Computed values

Q: What does r²SCAN give for As4PdPt3Sr2 (P-4m2)?
A: The volume is 20.0 Å³ per atom.

Q: What does r²SCAN give for Au3Cu8 (C2/m)?
A: The volume is 13.2 Å³ per atom.